compound & case & theory & remark & coating-induced work function change [eV] \\
\hline
pristine NiAl(110) & ordered monolayer of the carboxylic acid C9H18O2 (R-COOH → RCOO* + ½ H2, R = octyl), 4.33 molecules per nm², 1 per cell & r²SCAN+rVV10 on rev-vdW-DF2 geometries & this kind of calculation missed its lab check; such changes were mostly too negative & -1.97 \\